First-principles data

crystal; symmetry; theory; result
Co1 F6 Ni1; R-3; DFT-HSE06; ΔEf -2.02 eV per atom
Ag2GeTe2; P-3m1; DFT-PBE; average volume per atom 25.8 Å³ per atom
F6 He1 K2 Si1; Fm-3m; r2SCAN+rVV10; "Debye average elastic wave velocity (vm) 2.39 km/s; maximum speed of sound in any direction 4.63 km/s; min. single-crystal sound speed (all directions) 1.81 km/s; characteristic acoustic impedance of the polycrystalline material 11.5 MRayl; κ_min (Cahill, 300 K) 0.78 W/m·K"
As2 Cs1 Fe2; I4/mmm; DFT-PBE; "theoretical density 5.58 g/cm³; formation energy with respect to competing phases -22 meV per atom; atomization energy per atom 3.59 eV per atom; N(EF) 0.42 per eV per atom"
Al1 B4 O12 Sc3; R32; DFT-r2SCAN; average volume per atom 10.2 Å³ per atom
Cs2 I4 Mn1; P21/m; r2SCAN+U+rVV10; "theoretical density 4.23 g/cm³; formation energy with respect to competing phases 5 meV per atom"
Na2TiCl6; R-3; r2SCAN+rVV10; ΔEf -2.01 eV per atom
Cr1 F5 Na1 Rb2; P4/mmm; DFT-r2SCAN; "largest atom-resolved magnetic moment 2.84 μ_B; μ0M 0.00 T; E(lowest non-FM order) − E(FM) -44 meV per magnetic atom"